DFT results

trigonal KLiHfF6 [P-31c] / r2SCAN / average volume per atom: 15.8 Å³ per atom
tetragonal ScCu2 [I4/mmm] / r2SCAN / average volume per atom: 14.8 Å³ per atom
monoclinic C18H13Br2Cl [C2] / r²SCAN+rVV10 / average volume per atom: 11.5 Å³ per atom
rhombohedral Ta3Mo2 [R-3m] / r2SCAN / average volume per atom: 16.9 Å³ per atom